[r2SCAN+rVV10] CuGeON (space group Pmc21), (110) surface: surface energy σ = 1.6 J m⁻²
[r²SCAN] (103) Sn2CuNiLa surface (space group #129), no spin: surface energy σ = 1.1 J m⁻²
[r²SCAN] (10-1) TaZrO4 surface (space group #14): surface energy σ = 1.0 J m⁻²
[r²SCAN] (100) Mg3CaO4 surface (space group #44): surface energy σ = 1.0 J m⁻²
[r2SCAN+rVV10] (110) InZr3 surface (space group #123): surface energy σ = 1.7 J m⁻²
[r²SCAN] FeSn2 (iron distannide) (space group #180), (10-11) face: surface energy σ = 0.6 J m⁻²
[r2SCAN+rVV10] (110) Cu2Ti3O surface (space group #213): surface energy σ = 2.3 J m⁻²
[r²SCAN] Ta2PtBe2 (space group P4/mbm), (201) surface: surface energy σ = 3.0 J m⁻²
[r²SCAN] V2P (divanadium phosphide) (space group #62), (001) face: surface energy σ = 2.3 J m⁻²
[r2SCAN+rVV10] HgIn6Te4 (space group P-1), (10-2) surface: surface energy σ = 0.4 J m⁻²
[r²SCAN] (110) CuLiO surface (space group #139): surface energy σ = 0.5 J m⁻²
[r²SCAN] (001) HgAg2SiS4 surface (space group #121) (remark: may be polar): surface energy σ = 1.1 J m⁻²
[r2SCAN+rVV10] Rb2Te2 (space group P-62m), (10-12) surface: surface energy σ = 0.3 J m⁻²
[r²SCAN] Ba2Pd3 (space group Cmce), (021) surface: surface energy σ = 0.7 J m⁻²
[r2SCAN+rVV10] AgHgSbSe2 (space group P21/m), (11-1) surface (remark: perhaps lowered by a distortion): surface energy σ = 0.3 J m⁻²
[r²SCAN] Sr2AlNbO6 (strontium aluminum niobate) (space group #225), (311) face: surface energy σ = 1.4 J m⁻²
[r²SCAN] (210) Be3ZnSe4 surface (space group #215): surface energy σ = 0.7 J m⁻²
[r²SCAN] (112) SnBeCu2S4 surface (space group #82) (remark: may be polar): surface energy σ = 0.5 J m⁻²
[r²SCAN] (010) CdSmCsTe3 surface (space group #63): surface energy σ = 0.2 J m⁻²
[r²SCAN] (010) AlGaTe3 surface (space group #9): surface energy σ = 0.3 J m⁻²
[r²SCAN] (110) Au3Zr5 surface (space group #123): surface energy σ = 1.6 J m⁻²
[r²SCAN] (100) Cd2MgTe3 surface (space group #44): surface energy σ = 0.3 J m⁻²
[r²SCAN] Sc3MgAu4 (space group R-3m), (11-20) surface: surface energy σ = 1.2 J m⁻²
[r2SCAN+U] CdCo2O4 (space group Fd-3m), (311) surface, no spin: surface energy σ = 1.8 J m⁻²